First-principles data

amorphous phase of In-Ga-Zn-O with 1:3:6 cation stoichiometry, O atom (bonded to 2 Ga and 2 Zn; 3.00 Å from the defect) at an O vacancy holding one H (charge -1; as H on metal; the missing O was bonded to 1 In, 1 Ga and 2 Zn; nearest metals Zn at 1.9 Å, Zn at 2.0 Å, Ga at 2.0 Å, In at 2.2 Å and Zn at 2.8 Å) by r2SCAN meta-GGA (remark: such values missed their lab check; a learned potential made the glass; it may ionize in a larger cell; metals trap two of the electrons, and in HSE06 such forms are almost never as stable as charge +1) -> oxygen-17 quadrupolar coupling C_Q 3.79 MHz, quadrupole asymmetry parameter η 0.46
amorphous phase of In-Ga-Zn-O with 10:1:1 cation stoichiometry, O atom (bonded to 3 In; to 4 In without the defect; 1.77 Å from the defect) at an O vacancy (charge +2; the missing O was bonded to 2 In and 1 Ga; nearest metals Ga at 2.1 Å, In at 2.4 Å, In at 2.4 Å, Zn at 2.9 Å and In at 3.5 Å) by LAK on r²SCAN geometries (remark: such values missed their lab check; a learned potential made the glass) -> oxygen-17 quadrupolar coupling C_Q 3.74 MHz